With r2SCAN+rVV10, we obtain for a cubic BaSrPt(331) slab (space group F-43m, No. 216) a surface energy of 0.6 J/m2.